Calculated properties

NiNdC2 [Amm2, No. 38] was studied in r2SCAN meta-GGA, where its shear modulus equals 94 GPa and its Young's modulus equals 235 GPa.
The (1 1 1) face of GaCo2Fe8 [C2/m, No. 12] was studied in r2SCAN meta-GGA, where its surface energy equals 2.47 J/m2.
Within r2SCAN meta-GGA, Ga2Co5Fe [I4/mmm, No. 139] is found to have a volume of 11.6 Å³/atom.
ZnCd2Te2Se [Cmc2_1, No. 36] was studied in r2SCAN meta-GGA, where its formation energy equals -0.63 eV/atom.
Mo2ScO6 [P4_2/mnm, No. 136] was studied in r2SCAN meta-GGA, where its magnetic moment equals 0.33 μB/atom.
Within r2SCAN meta-GGA, Y2OSe2 [C2/m] is found to have a density of 4.79 g/cm³, an energy above competing phases of 65 meV/atom and a cohesive energy of 5.97 eV/atom.
Within r2SCAN+U, Cr4Li2Si4O13 [P-1, No. 2] is found to have a shear modulus of 40 GPa and a Young's modulus of 102 GPa.
Within r2SCAN meta-GGA, the (0 1 0) face of Pt5Fe [Cmmm, No. 65] is found to have a surface energy of 1.87 J/m2.